DFT results

Compound, Space group, System, Theory, Remark, Result
"initially bare anatase TiO2(101), after replacing 5.2 O per nm² by S", -, "reaction O(surface) + 1/2 S2(g) → S(surface) + 1/2 O2(g), 1.16 nm² supercell", RPBE//r2SCAN+rVV10, not checked against measurements, mean energy change of the reaction on going from zero to this coverage 1.99 eV
Rh(111) with adsorbed MoF₆ and no other surface species or termination layer, -, "molecular adsorbate, areal density 1.01 nm⁻²", r2SCAN+rVV10, this method missed its lab check, Ead (negative values indicate attraction to the surface) -1.44 eV
the gas-phase dissociative electron attachment e⁻ + SeMe(iPr) → SeMe⁻ + iPr, -, -, ωB97M-V//ωB97X-D3(BJ), not checked against measurements, 0 K thermochemical threshold energy 0.81 eV
gas-phase dissociative electron attachment e⁻ + SiH3(NHtBu) → SiH2(NHtBu) + H⁻, -, -, PBE0-D3(BJ)//ωB97X-D3(BJ), not checked against measurements, 0 K thermochemical threshold energy 3.02 eV
Ru(CH₂CHCHCH₂)(CO)₃(g) + 11 H₂O(g) → Ru(s) + 7 CO₂(g) + 14 H₂(g), -, -, ωB97M-V with measured sublimation enthalpies, this method missed its lab check, ΔH_298K for the reaction 2.90 eV
SnO2 (P42/mnm) with S on 2.08% of the O sites (1.1×10²¹ cm⁻³), -, "periodic array of neutral dopants, at the undoped r2SCAN lattice, site symmetry m, no spin-orbit coupling", HSE06 on r2SCAN geometries, "this method missed its lab check; another form is close in energy, and other methods may prefer it; other states lie between the host-like edges", theoretical doping-induced band gap change between the host-like band edges 0.196 eV
wurtzite CoO(0001) with 5.7 bridging OH per nm² (a model of cobalt's native oxide), -, "reaction O-H* + RuCp2 → O-Ru(C5H5)* + CpH (RuCp2 = bis(cyclopentadienyl)ruthenium), 1.40 nm² cell", r2SCAN+rVV10, this method missed its lab check on barriers, surface reaction barrier starting from the adsorbed state 1.75 eV; energy of the transition state with respect to the separated reactants 0.98 eV
In₂O₃ (amorphous), -, "In atom (bonded to 6 O; 3.77 Å from the defect) at an O vacancy holding one H (charge +1; as H on metal; the missing O was bonded to 4 In; nearest metals In at 2.0 Å, In at 2.5 Å, In at 2.6 Å, In at 3.0 Å and In at 3.7 Å)", r²SCAN, "not checked against measurements; a learned potential made the glass; without the cell's charged background, about 0.2 eV higher per unit of positive charge; with the core hole its sign may differ", "In 1s binding energy shift in the initial-state approximation, relative to the In mean in the pristine film -0.27 eV; initial-state chemical shift of the In 1s XPS binding energy from the same atom's defect-free value 0.07 eV"
reaction Ir(acac)3(g) + 9/2 CH3CH2OH(g) → Ir(s) + 21/2 CH3CHO(g) + 3/2 C2H4(g), -, acac: acetylacetonate, rev-vdW-DF2, "this method missed its lab check, putting depositions too far uphill", "reaction energy from total electronic energies 5.51 eV; ΔrG at 200 °C, pi = 1 bar for every gas -1.09 eV; ΔrG at 300 °C, pi = 1 bar for every gas -2.27 eV; ΔrG at 400 °C, pi = 1 bar for every gas -3.43 eV"
tetragonal (P42/nmc) ZrO2 with Ba on 3.12% of the cation sites and compensating vacancies on 1.56% of the O sites, -, "stress-free, one quasi-random Zr31BaO63 cell", r2SCAN+rVV10, -, effective CN of Ba 7.4; average bond length of Ba 2.577 angstrom; effective CN of Zr 6.5; average bond length of Zr 2.149 angstrom; effective CN of O 3.3; average bond length of O 2.151 angstrom
gas-phase dissociative electron attachment e⁻ + SnH3Ph → SnH2Ph + H⁻, -, -, B2GP-PLYP-D3(BJ)//ωB97X-D3(BJ), not checked against measurements, 0 K thermochemical threshold energy 2.60 eV
bare TiN(100) surface, -, "reaction Ru(dmbd)(CO)3 → Ru(CO)3* + dmbd* (Ru(dmbd)(CO)3 = tricarbonyl(2,3-dimethylbutadiene)ruthenium), surface cell area 1.16 nm²", optB88-vdW//r2SCAN+rVV10, not checked against measurements, ΔE_rxn (separated reactants → adsorbed products) -2.49 eV
alpha-quartz silicon(IV) oxide, P3₂21, "nitrogen–hydrogen defect pair (N_O–Hᵢ), charge 0, atom: Si with 3 O at 1.62 Å and 1 N at 1.69 Å, 1.7 Å from the defect", PBEsol ΔSCF on r2SCAN geometries, such values missed their lab check; the frozen core may make Si's shifts 10 to 20% too large, Si 2p core-level binding energy shift from the defect-free crystal -0.43 eV
rhombohedral moly disulfide, -, sodium incorporated on the molybdenum sublattice, HSE06, -, (0/-) defect level above the top of the valence band 0.09 eV; (0/-) defect level below the bottom of the conduction band 1.25 eV; (-/2-) defect level above the top of the valence band 0.75 eV; (-/2-) defect level below the bottom of the conduction band 0.59 eV
amorphous Al₂O₃ surface bearing 7.2 OH groups per nm², -, "reaction O-[C3H9Si]* + Ru(EtCp)2 → O-Ru(EtCp)* + [C3H9Si]EtCp (Ru(EtCp)2 = bis(ethylcyclopentadienyl)ruthenium) at a full inhibitor layer of (dimethylamino)trimethylsilane (bound by SiMe3(NMe2) + H* → SiC3H9* + C2H7N; 2.7 per nm²), surface cell area 1.11 nm²", HSE06-D3(BJ)//r2SCAN+rVV10, "not checked against measurements; a higher saddle may lie on the way; from a constrained structure, not a true saddle; one patch of a glass that a learned potential made; the slab has a lower form", energy of the transition state with respect to the separated reactants 3.69 eV; surface reaction barrier starting from the adsorbed state 4.54 eV
LaF₃(0001) surface, -, "reaction La* + 3 F* + H2(g) → La vacancy + LaHF2(g) + HF(g) at a top La atom (originally bonded to 9 F), 1.33 nm² supercell", RPBE//r2SCAN+rVV10, r2SCAN+rVV10 missed its lab check on which materials etch, energy change of the overall reaction per etched atom 5.44 eV
Ga(CH3)3/GaAs(110) (clean surface), -, "coverage 0.74 per nm², reacted: split into GaC2H6 (on As) and CH3 (on Ga), 1 Ga-C bond opened", RPBE-D3//r2SCAN+rVV10, the same calculation in r2SCAN+rVV10 missed its lab check; other products may be lower, reactive adsorption energy relative to the gas-phase molecule (negative = exothermic) -1.17 eV
"InGaZnO₄ (amorphous, bare surface)", -, "C atom (in C6H15InN; bonded to 3 H and N; one of 2 alike) of reacted (3-dimethylaminopropyl)dimethylindium (split into C6H15InN (on O) and CH3 (on In)), adsorbed at an areal density of 0.86/nm²", PBEsol ΔSCF on r2SCAN+rVV10 geometries, "not checked against measurements; one small patch, and a learned potential made the glass; other products may be lower", core-level C 1s binding-energy shift (relative to C bonded to 3 H and N in gaseous InMe2(dmp)) -0.06 eV
a-InGaZnO (In:Ga:Zn = 2:1:2), -, "O atom (bonded to 1 In, 1 Ga and 1 Zn at 1.81 to 2.15 Å), pristine structure from quench run 3", r²SCAN, such values missed their lab check; a learned potential made the glass, C_Q (e²qQ/h) of ¹⁷O 5.13 MHz; asymmetry parameter η of the electric field gradient tensor 0.42
amorphous In-Ga-Zn oxide (In:Ga:Zn = 2:1:1), -, "O atom (bonded to 3 In at 2.05 to 2.17 Å), defect-free, quenched sample 2", r²SCAN, such values missed their lab check; a learned potential made the glass, C_Q (e²qQ/h) of ¹⁷O -2.22 MHz; asymmetry parameter η of the electric field gradient tensor 0.84
Cl adatom on clean NiAl(110), -, areal density of adsorbates: 1.08 nm⁻², r2SCAN+rVV10, this method missed its lab check, Ead (negative values indicate attraction to the surface) -3.41 eV; binding energy relative to ½ Cl₂ (negative = more stable than ½ Cl₂) -2.10 eV
second transition state in the aqueous cleavage of the Si-N bond of Si(SiH3)(NH2)2-NHSiH3 (a cluster model of silicon-rich nitride) by H3PO4, -, "3 further explicit waters, etchant at 1 mol/L, associative path; at this point: 2 H transfers", B3LYP-D4/C-PCM, -, r(Si–N_leaving) 1.731 angstrom; imaginary frequency magnitude 552 cm⁻¹
conversion of Ta(NH₃)Cl₂* to Ta(HCl)(NH₂)Cl* on N-terminated ε-TaN(10-11), -, -, rev-vdW-DF2, this method puts whole depositions too far uphill, ΔE_rxn (species adsorbed separately) 1.26 eV
CH₃CCCCH₂ adsorbed on the Co/Si-terminated CoSi₂(110) surface, -, -, rev-vdW-DF2, -, "d(C_ads–Si_surf), shortest 1.86 angstrom; d(C_ads–Co_surf), shortest 2.07 angstrom; length of the longest C-C bond within the adsorbed species 1.51 angstrom"